First-principles data

Within DFT-r2SCAN, C substituting for Si at the metastable form of the coincidence interface of Si-terminated NiSi2(111) with O-terminated α-quartz SiO2(0001) (one solute atom per 0.88 nm², matched at 7:4 surface cells, rotated by 19.1°, SiO2 strained by 2.4% and 2.4%) (remark: not checked against measurements; an idealized interface, with no sites tried inside the SiO2; the partner has distorted; the clean interface may be only metastable) is found to have a segregation energy from its most stable form, off the lattice sites beside an empty Si site, in bulk NiSi2 (negative if bound) (most stable site) of -2.33 eV. the C atom occupying an interfacial Si site in the NiSi2(111)/3C-SiC(111) coincidence structure (both slabs Si-terminated) (substituting for Si 1.1 Å from the interface plane, one solute atom per 1.13 nm², matched at 9:13 surface cells, rotated by 13.9°, SiC strained by 2.9% and 2.9%) was studied in DFT-r2SCAN (remark: not checked against measurements; an idealized interface, with no sites tried inside the SiC), where its segregation energy from its most stable form, off the lattice sites beside an empty Si site, in bulk NiSi2 (negative if bound) equals -1.25 eV.